At the PBEsol+SOC level, NiCo6Pt in P-6m2, hexagonal shows a net magnetization of 1.35 Bohr magnetons per atom. According to rev-vdW-DF2, CoNiCl6 in P-31m has a net magnetization of 0.12 Bohr magnetons per atom. At the WC level, MnRh2In in P4/mmm, tetragonal shows a net magnetization of 1.09 Bohr magnetons per atom. At the mBEEF level, Ge2MnTe4 in R-3m, rhombohedral ((0001)-plane biaxial strain: +1.5%) shows a net magnetization of 0.49 Bohr magnetons per atom. At the LDA level, VCrPt6 in P4/mmm, tetragonal shows a net magnetization of 0.48 Bohr magnetons per atom. According to PBEsol+SOC, CrCo2Te4 in C2/m, monoclinic has a net magnetization of 0.48 Bohr magnetons per atom. At the PBEsol level, Ba2CoPO6 in Fm-3m, cubic (magnetic moments reversed on every other (111) plane) shows a net magnetization of 0.00 Bohr magnetons per atom. At the LDA (VWN) level, Ti2Co in I4/mmm, tetragonal (uniaxial [110] strain of -1.2%) shows a net magnetization of 0.00 Bohr magnetons per atom. At the optB86b-vdW+SOC level, SrFe2O6 in P-31m, trigonal (remark: not the ground state) shows a net magnetization of 0.67 Bohr magnetons per atom. At the HSE06 level, Cr3Pt12Al in P4/mmm, tetragonal shows a net magnetization of 0.52 Bohr magnetons per atom. According to vdW-DF2, PuCoC2 in Amm2 (+2.25% biaxial strain in the (001) plane, other dimensions held) has a net magnetization of 1.24 Bohr magnetons per atom. At the PBEsol level, Sc4NiIn3 in P4/mmm (spins alternating (110) planes) shows a net magnetization of 0.00 Bohr magnetons per atom. According to r²SCAN, Mn2AlPt in P4/mmm, tetragonal (remark: not the ground state) has a net magnetization of 1.84 Bohr magnetons per atom. According to mBEEF, Sc2MnAlO6 in R3, rhombohedral has a net magnetization of 0.40 Bohr magnetons per atom. At the WC level, LaCoSb2 in P4/nmm, tetragonal shows a net magnetization of 0.21 Bohr magnetons per atom. According to r²SCAN, Cr2TiW2N5 in P3m1, trigonal (P3m1-ordered, unlike-pair fraction 10%) has a net magnetization of 0.25 Bohr magnetons per atom. According to r²SCAN, MnIrCoAl in P4/nmm, tetragonal (uniaxial [001] strain of +2.4%) has a net magnetization of 1.19 Bohr magnetons per atom. According to PBEsol, Co4Al3Ni in Immm has a net magnetization of 0.57 Bohr magnetons per atom. At the TASK level, BaMnOsO6 in P-31m, trigonal shows a net magnetization of 0.28 Bohr magnetons per atom. According to PBE0, Cu2MnSiSSe3 in Cm, monoclinic has a net magnetization of 0.62 Bohr magnetons per atom. According to LDA, TiCo3 in Fm-3m, cubic has a net magnetization of 0.69 Bohr magnetons per atom. At the BEEF-vdW level, lead manganese tungstate (Pb2MnWO6) in C2/m, monoclinic (UUD spin structure) shows a net magnetization of 0.17 Bohr magnetons per atom. At the PBEsol level, Sr2Au2CoO2Se2 in I4/mmm, tetragonal shows a net magnetization of 0.26 Bohr magnetons per atom. According to TM, TiTaNbCo in F-43m, cubic (lattice parameters set to TiTaMoCo values) has a net magnetization of 0.00 Bohr magnetons per atom.